First-principles data

| Formula | Space group | Method | Remark | Energy relative to the composition-weighted average of LaRh and LaPd in their Cmcm forms [meV/atom] |
|---|---|---|---|---|
| La₂PdRh | Pm, No. 6 | optB88-vdW | doubtful: it includes the strain energy of another functional's geometry | -15.97 |